First-principles data

- ZrPt (Pmma), (100) surface plane: r2SCAN+rVV10 surface energy per unit area 2.1 J/m^2
- ScPd2Ga (Fm-3m), (110) surface: PBE surface energy per unit area 1.1 J/m^2
- La₄Th₂C₃ (P3̄m1), (0001) surface plane: r2SCAN+rVV10 surface energy per unit area 0.6 J/m^2
- Li₄TeI₂ (P3̄m1), (0001) surface plane: r2SCAN+rVV10 surface energy per unit area 0.1 J/m^2